Simulation summary

Formula & Case & Functional & Remark & Formation energy per atom [eV atom⁻¹] \\
\hline
In$_5$GaTe$_6$ & two-dimensional crystal & SCAN & doubtful: it includes the strain energy of another functional's geometry & -0.37 \\